Calculated properties

At the HSE06 level, intermetallic Ta4Cr3 [P6/mmm, no. 191] (+3.6% uniaxial strain along [0001], other dimensions held) shows a computed E_g of 0.00 eV. According to ωB97X, TiSi2C3 [P63mc, no. 186] (+1% uniaxial strain along [0001]) has a computed E_g of 6.23 eV. At the optB86b-vdW level, Cd4HgS3Te2 [R3m] (+6.75% shear strain between [11-20] and [1-100]) shows a computed E_g of 0.00 eV. According to MN15-L, FeRhNi [I4mm] has a computed E_g of 0.00 eV. At the vdW-DF2 level, scheelite-type LuAsO4 shows a computed E_g of 2.95 eV. At the HSE06 level, KAuTe2 [P4/mbm] (on the lattice of KAuSe2) shows a computed E_g of 0.70 eV. According to rVV10, niobium titanium tin sulfide (Nb2TiSnS8) [P-1, no. 2] has a computed E_g of 0.00 eV. At the HSE06 level, intermetallic CoCuPd8 [Cmmm, no. 65] (at 6 GPa) shows a computed E_g of 0.00 eV. According to HSE06, barium copper silver oxide (Ba2Cu3AgO4) [C2/m, no. 12] (-2% uniaxial strain along [010]) has a computed E_g of 2.93 eV. According to HISS, Ge3Ga3Sb3SeS2 [P31m, no. 157] (+2% uniaxial strain along [11-20], other dimensions held) has a computed E_g of 1.05 eV. According to sX-LDA, HfSnS2Se2 [Cm, no. 8] (-4.5% uniaxial strain along [001]) has a computed E_g of 0.00 eV. According to B1WC, ZnHgSeTe [P3m1] has a computed E_g of 0.33 eV.